According to DD-PBE0 on HSE06 geometries, a nearest-neighbor B_{Al}–B_{Al} pair in wurtzite aluminium nitride (#186) (charge -1, spin 1/2, about C1 symmetry, nucleus: Al with 4 N at 1.90 to 1.96 Å, 3.06 Å from the atom with the most spin) (remark: this charge is never the stable one) has a ²⁷Al quadrupolar coupling constant of 4.16 MHz and a spin density integrated over the atom's Voronoi cell of 0.016 electrons.
According to DFT-HSE06, a Ni_{Al} center in α-aluminium oxide (#167) (charge -1, spin 1, about C3 symmetry, nucleus: Al with 6 O at 1.82 to 1.98 Å, 3.52 Å from the atom with the most spin, mean of 3 alike) has a ²⁷Al quadrupolar coupling constant of -3.49 MHz, an asymmetry parameter of the electric-field-gradient (EFG) tensor of 0.73, a spin density integrated over the atom's Voronoi cell of 0.002 electrons and a local p-channel spin population (PAW-sphere projection) of 0.001 electrons.